Crystal & Symmetry & Case & Theory & Remark & Result \\
\hline
V3Pd4 & P6/mmm & neutral Pd vacancy (14-fold site), 28-atom cell, Pd-rich & BEEF-vdW & doubtful: it includes the strain energy of another functional's geometry & energy of formation 1.74 eV \\
211 MAX phase Ta$_2$AlC & - & - & DFT-PBEsol & - & DOS near E$_F$ (about ±0.2 eV) 0.335 states/eV per atom \\
Ag$_{15}$InSn$_4$ & No. 123 & neutral antisite tin on the silver sublattice (Sn$_\text{Ag}$) (site 1 of 6), 40-atom cell & DFT (r2SCAN) & - & mean radial displacement of the defect's first coordination shell (positive outward) 0.048 Å; largest host-atom relaxation distance 0.094 Å \\
Ba$_2$Cu$_2$O$_3$ & No. 2 & - & DFT (r2SCAN) & - & computed energy band gap 2.14 eV \\
In$_6$N$_2$P$_3$Sb & No. 6 & neutral nitrogen vacancy defect (Vac$_\text{N}$) (site 2 of 2), 24-atom cell & DFT (r2SCAN) & - & DOS near E$_F$ (about ±0.4 eV) 0.163 states/eV per atom \\
CaZn2TeO6 & R3 & S substituting for O (site 1 of 2), 1 in 24 & MS1 & doubtful: it includes the strain energy of another functional's geometry & substitutional energy 2.74 eV \\
Nb2CrCo & P4/mmm & - & DFT (r2SCAN) & doubtful: a missing or small moment may come from starting with too little spin, or none & single-crystal elastic constant C33 358.6 GPa; single-crystal elastic constant C44 47.08 GPa \\
Cd3Zn2Te3Se2 & Cm & - & vdW-DF-cx+U & - & effective mass of electrons 0.06 m0 \\
Sr$_4$TaTi$_3$O$_{12}$ & No. 229 & neutral boron interstitial defect (B$_\text{i}$), 40-atom cell & DFT-PBEsol & - & DOS near E$_F$ (about ±0.4 eV) 0.219 states/eV per atom \\
Cu2HgSiSSe3 & Cm & In substituting for Hg, 12.5% In & hybrid DFT (HSE06) & - & computed largest E$_g$ near the Fermi energy 0.895 eV; computed HOMO-LUMO gap 0.000 eV \\
In5GaP2Sb4 & Cm & - & DFT (r2SCAN) & - & formation energy -0.24 eV/atom \\
(11$\bar{2}$0)-oriented 3R-calcium digermanide surface & - & 7.9 Å film & PET-OMAD-S (machine-learned potential) & - & surface energy γ 0.95 J/m² \\
BeZnS$_2$ & No. 33 & neutral beryllium vacancy defect (Vac$_\text{Be}$), 32-atom cell & HISS & - & computed largest E$_g$ near the Fermi energy 4.116 eV; computed HOMO-LUMO gap 0.239 eV; total magnetic moment per cell 2 μ_B; max. atomic spin moment m$_s$ 0.401 μ_B \\
Sn$_3$Si$_5$C$_3$Ge$_5$ & No. 6 & - & r2SCAN+SOC & - & DOS near E$_F$ (about ±0.4 eV) 0.072 states/eV per atom \\
TaAs2 & - & (101) film, about 10 Å thick, with P for the outermost As & N12 & - & DOS near E$_F$ (about ±0.2 eV) 0.456 states/eV per atom \\
(1 0 0)-oriented FePt$_3$ surface & No. 139 & 5.8 Å film & MEAM (force field) & - & surface energy γ 2.61 J/m² \\
monoclinic wolframite-type CuWO4 & P2/c & (001) surface, 5.0 Å film & DFT-PBEsol & not the ground state & electron affinity 6.93 eV \\
(1 0 0)-oriented Pb$_2$SnS$_3$ surface & No. 59 & 12.4 Å film & HSEsol & - & computed energy band gap 1.19 eV \\
LaNbSi3 & P63/mmc & - & DFT (LDA) & - & DOS near E$_F$ (about ±0.4 eV) 0.439 states/eV per atom \\
Ru$_5$Rh$_2$Al$_7$ & No. 10 & - & BEEF-vdW & - & DOS near E$_F$ (about ±0.4 eV) 0.631 states/eV per atom \\
YCu$_2$BiO$_2$Se$_2$ & No. 99 & titanium dopant on an yttrium site (Ti$_\text{Y}$), 1 in 4 & MS0 & - & total magnetic moment per cell 0.999 μ_B; max. atomic spin moment m$_s$ 0.859 μ_B \\
WIrRh & No. 11 & - & mBEEF & doubtful: it includes the strain energy of another functional's geometry & formation energy -0.27 eV/atom \\
K$_2$YScTe$_4$ & No. 10 & neutral yttrium vacancy defect (Vac$_\text{Y}$), 32-atom cell, from the pure elements & DFT-PBEsol & doubtful & energy of formation 6.33 eV \\
BeCu$_2$SiS$_4$ & No. 121 & - & hybrid DFT (HSE06) & - & a-axis lattice constant 4.998 Å; c-axis lattice parameter 10.77 Å \\